First-principles data

bare Si(100), with buckled dimers (p(2×2)), surface Si atom (bonded to 3 Si, and to C of the adsorbate; 0.4 Å below the adsorbate-free surface's top heavy atom; one of 4 alike) beside intact adsorbed hexafluorobutadiene, coverage 0.85 per nm² / r2SCAN+rVV10 / shortest bond length Si-Si 2.32 Å / longest bond length Si-Si 2.38 Å / bond length Si-C (to the adsorbate) 2.00 Å